DD-PBE0 on HSE06 geometries predicts that P on N's site next to a vacancy of N in wurtzite GaN [P63mc] (charge 0, spin 1/2, about Cs symmetry, nucleus: Ga with 3 N at 1.96 to 1.97 Å and 1 Ga at 2.65 Å, 3.2 Å from the atom with the most spin) has an e²qQ/h for ⁶⁹Ga of 21.2 MHz and a spin-up minus spin-down electron count in the atom's Voronoi cell of 0.107 electrons.